Computed values

GaIn2N4Y (Pm, monoclinic) by SevenNet-0 (machine-learned potential) → cell volume per atom 15.5 Å^3/atom
BaCa2S4Sr (Cmmm, orthorhombic) by PBEsol → one-third of the trace of the high-frequency dielectric tensor 5.100, long-wavelength refractive index n∞ averaged over polarisation directions 2.258
BPSi2 (I-42d, tetragonal), at 2 GPa by PBEsol+D3 (remark: without LO-TO splitting) → maximum zone-center phonon frequency (no LO-TO splitting) 794 cm^-1
Cs2TaNbO6 (R3m) by PBEsol → cell volume per atom 14.5 Å^3/atom